compound	system	theory	remark	result
amorphous In-Zn oxide (In:Zn = 1:1)	metal atom (of those within 4 Å) whose 1s level changes most at interstitial H (charge +1)	r2SCAN ΔSCF	not checked against measurements; a learned potential made the glass; some sites aren't minima in HSE06; some sites include a lasting rearrangement of the glass	site-to-site variation (1σ) in the Zn 2p core-level shift across the 14 sites where the atom in question is Zn 0.31 eV
amorphous In-Zn-O with In:Zn = 2:1	nearest metal to an H on metal at an O vacancy holding one H (charge +1)	LAK ΔSCF on r2SCAN geometries	not checked against measurements; a learned potential made the glass; some sites include a lasting rearrangement of the glass	site-to-site variation (1σ) in the Zn 2p core-level shift across the 7 sites where the atom in question is Zn 0.27 eV
amorphous In-Zn-O with In:Zn = 1:2	random atom, defect-free	HSE06 ΔSCF on r2SCAN geometries	not checked against measurements; a learned potential made the glass	Zn 2p XPS BE shift variability between sites (1 SD, n = 14) 0.23 eV; avg. ΔBE(Zn 2p) (9 sites bonded to 4 O, vs. mean Zn BE of the defect-free film) 0.07 eV; avg. ΔBE(Zn 2p) (3 sites bonded to 5 O, vs. mean Zn BE of the defect-free film) -0.05 eV
low-density a-InGaZnO$_{4}$ (ρ = 5.53 g/cm³)	metal atom (of those within 4 Å) whose 1s level changes most at interstitial H (charge +1)	r2SCAN ΔSCF	not checked against measurements; a learned potential made the glass; some sites aren't minima in HSE06; some sites include a lasting rearrangement of the glass	site-to-site variation (1σ) in the Zn 2p core-level shift across the 13 sites where the atom in question is Zn 0.24 eV